compound  method  remark  ΔE_rxn (species adsorbed separately) [eV]
the reaction Al(CH2CHCH2)Cl2* → AlCl2* + CH2CHCH2* on Al-terminated NiAl(100)  optB88-vdW//rev-vdW-DF2  this method puts whole depositions too far uphill  -0.39